{"compound": "adsorbed RuO(acac) on the ruthenium (0001) surface", "system": "acac: acetylacetonate", "method": "optB88-vdW//rev-vdW-DF2", "remark": "the same calculation in rev-vdW-DF2 missed its lab check", "formation energy ΔEf with respect to solid ruthenium and gaseous CH4, H2O and H2 [eV]": 4.46}